compound; space group; system; method; remark; substitutional energy [eV]
Ge3Si3N8; C2; Al substituting for Ge (site 1 of 2), 1 in 6; MACE-MPA-0 (machine-learned potential); -; -1.9
cubic Si₄GeC₃; P4̄3m, no. 215; substitutional Al on the Si site, 1 in 16; DFT-PBE; -; 0.3
trigonal Cd₅MgTe₆; P3m1, no. 156; substitutional Cu on the Cd site (site 4 of 5), 1 in 15; r²SCAN+D4; doubtful: it includes the strain energy of another functional's geometry; 1.6
orthorhombic CoFeB; Fmmm, no. 69; substitutional Cu on the Fe site, 1 in 12; DFT-PBEsol; -; 0.9
trigonal GaScYN₃; P3m1, no. 156; substitutional Cd on the Sc site, 1 in 4; r²SCAN+rVV10; -; 6.5
rhombohedral OICl; R3̄, no. 148; substitutional N on the O site, 1 in 12; DFT-PBEsol; -; 3.2
AlB2-type TaB2; P6/mmm; Pb substituting for Ta, 1 in 8; LAK; doubtful: it includes the strain energy of another functional's geometry; 8.6
orthorhombic CuCoSi₂; Pmc2₁, no. 26; substitutional Al on the Co site, 1 in 8; SevenNet-0 (machine-learned potential); doubtful: it relaxed to a cell whose proportions differ from the given one's by over 8%; 1.5
ZnSiN2; P3m1; O substituting for N (next to 3 Si and 1 Zn), 1 in 18; DFT-PBE; -; 0.1
tetragonal ordered PbS₀.₅Se₀.₅; P4mm, no. 99; substitutional Sn on the Pb site (next to 2 S and 4 Se), 1 in 16; optB86b-vdW; doubtful: it includes the strain energy of another functional's geometry; 0.2
tetragonal Al₄CuPt; P4/mmm, no. 123; substitutional Co on the Cu site, 1 in 4; SCAN; doubtful: it includes the strain energy of another functional's geometry; -0.1
cubic cobalt monogermanide; -; substitutional Pt on the Co site, 1 in 16; RPBE; doubtful: it includes the strain energy of another functional's geometry; 0.0
tetragonal ordered Ge₀.₅Si₂.₅N₄; I4̄, no. 82; substitutional Ce on the Si site (site 2 of 2), 1 in 10; PBE+D3(BJ); doubtful: it includes the strain energy of another functional's geometry; 0.4
α-silicon nitride; -; substitutional Ga on the Si site (site 1 of 2), 1 in 12; MS2; doubtful: it includes the strain energy of another functional's geometry; 3.9
tetragonal ordered Mg₀.₅Zn₀.₅O; P4̄m2, no. 115; substitutional F on the O site, 1 in 16; DFT-r2SCAN; doubtful: it includes the strain energy of another functional's geometry; 0.6
orthorhombic W₃GeSi₅; Fmm2, no. 42; substitutional Bi on the Si site (next to 3 Ge, 2 Si and 5 W), 1 in 15; DFT-PBE; -; 4.1
orthorhombic Pb₃Si₅; Pmm2, no. 25; substitutional P on the Si site (site 2 of 5), 1 in 20; DFT-PBEsol; -; -0.3
monoclinic ordered Sn₀.₂Si₀.₃Ge₀.₅; Cm, no. 8; substitutional Al on the Sn site (site 2 of 2), 1 in 6; MACE-MPA-0 (machine-learned potential); -; -0.1
rhombohedral Sb₂Se₂Te; R3̄m, no. 166; substitutional As on the Te site, 1 in 7; PBE+D3(BJ); -; 0.8
trigonal InB₂N₃; P3m1, no. 156; substitutional Zn on the In site (site 2 of 2), 1 in 8; MACE-MPA-0 (machine-learned potential); -; -1.6
trigonal TaWS₃Se; P3m1, no. 156; substitutional P on the Se site, 1 in 4; SevenNet-l3i5 (machine-learned potential); doubtful: it includes the strain energy of another functional's geometry; 0.4
WMoSe4; P-6m2; Cl substituting for Se (next to 3 Mo), under -1.6% of biaxial strain in the (0001) plane, 1 in 16; SevenNet-0+D3(BJ) (machine-learned potential); -; -0.3
trigonal Al₂YGe₂; P3̄m1, no. 164; substitutional Bi on the Ge site, 1 in 12; revTPSS; doubtful: it includes the strain energy of another functional's geometry; 1.5
cubic Ga₂PdLi; Fm3̄m, no. 225; substitutional Au on the Pd site, 1 in 8; DFT-PBE; doubtful: it includes the strain energy of another functional's geometry; 0.7